Formula; Space group; System; Method; Remark; Mean atomic volume [A^3/atom]
BiAu₃Na₂KSb; R3m, #160; -; r2SCANh; -; 26.8
V5Ni; Cmmm; at 3 GPa; PET-OMat-S (machine-learned potential); -; 12.8
AgFrF₅; C2/m, #12; -; r2SCAN+D3(BJ); -; 18.2
SnSrAs; P2₁/m, #11; -; MACE-MPA-0 (machine-learned potential); doubtful: it relaxed to a cell whose proportions differ from the given one's by over 8%; 28.8